DFT results

When CsGaTe2 (C2/c) is calculated with r²SCAN+rVV10, the lowest zone-center optical phonon frequency is 20 cm^-1 and the max. Gamma-point phonon frequency (incl. LO/TO splitting) is 234 cm^-1.
When defect chalcopyrite CdGa2S4 (I-4) is calculated with r²SCAN+rVV10, the lowest zone-center optical phonon frequency is 84 cm^-1 and the max. Gamma-point phonon frequency (incl. LO/TO splitting) is 393 cm^-1.
When YBr3(ClO2)2 (C2/m) is calculated with r²SCAN+rVV10, the lowest zone-center optical phonon frequency is -49 cm^-1 and the max. Gamma-point phonon frequency (incl. LO/TO splitting) is 900 cm^-1.
When Rb2NaAu3Sb2 (R-3m) is calculated with r²SCAN+rVV10, the lowest zone-center optical phonon frequency is -62 cm^-1 and the max. Gamma-point phonon frequency (incl. LO/TO splitting) is 194 cm^-1.
We ran r²SCAN+rVV10 on AgCuSb2S4 (Pmn2_1) and found that its lowest zone-center optical phonon frequency is 21 cm^-1, its max. Gamma-point phonon frequency (incl. LO/TO splitting) is 350 cm^-1, its frequency of the softest polar mode is 37 cm^-1 and its static birefringence Δn(0) is 2.66.
We ran r²SCAN+D4 on LuSeF (Pmmn) and found that its lowest zone-center optical phonon frequency is 56 cm^-1 and its max. Gamma-point phonon frequency (incl. LO/TO splitting) is 435 cm^-1.
When Na2SnSe3 (Cc) is calculated with r²SCAN+rVV10, the lowest zone-center optical phonon frequency is 44 cm^-1 and the max. Gamma-point phonon frequency (incl. LO/TO splitting) is 282 cm^-1.
We ran r²SCAN+D4 on ScOBr (Pmmn) and found that its lowest zone-center optical phonon frequency is 46 cm^-1 and its max. Gamma-point phonon frequency (incl. LO/TO splitting) is 636 cm^-1.
We ran r²SCAN+rVV10 on K2Te2 (P-62m) and found that its lowest zone-center optical phonon frequency is 30 cm^-1 and its max. Gamma-point phonon frequency (incl. LO/TO splitting) is 175 cm^-1.
When RbSc(SO4)2 (C2/m) is calculated with r²SCAN+rVV10, the lowest zone-center optical phonon frequency is 59 cm^-1 and the max. Gamma-point phonon frequency (incl. LO/TO splitting) is 1289 cm^-1.
We ran r²SCAN+rVV10 on LiAgAs2Te4 (C2/m) and found that its lowest zone-center optical phonon frequency is 34 cm^-1 and its max. Gamma-point phonon frequency (incl. LO/TO splitting) is 292 cm^-1.
We ran r²SCAN+D4 on LiCd2Cl5 (P3m1) and found that its lowest zone-center optical phonon frequency is 21 cm^-1, its max. Gamma-point phonon frequency (incl. LO/TO splitting) is 479 cm^-1 and its lowest principal static relative permittivity is 6.91.
When Ti20Al12N13 (P3m1) is calculated with DFT (r2SCAN), the lowest zone-center optical phonon frequency is 24 cm^-1 and the frequency of the highest optical mode at q = 0 neglecting LO–TO splitting is 887 cm^-1.
We ran r²SCAN+rVV10 on SrThN2 (P63/mmc) and found that its lowest zone-center optical phonon frequency is 45 cm^-1, its max. Gamma-point phonon frequency (incl. LO/TO splitting) is 530 cm^-1 and its mean polar phonon frequency is 214 cm^-1.
When BiSbS2I2 (Pmn2_1) is calculated with r²SCAN+rVV10, the lowest zone-center optical phonon frequency is 27 cm^-1, the max. Gamma-point phonon frequency (incl. LO/TO splitting) is 328 cm^-1 and the mean polar phonon frequency is 36 cm^-1.
When LiMg2SbTe (P3m1) is calculated with r²SCAN+rVV10, the lowest zone-center optical phonon frequency is 71 cm^-1, the max. Gamma-point phonon frequency (incl. LO/TO splitting) is 319 cm^-1 and the mean polar phonon frequency is 136 cm^-1.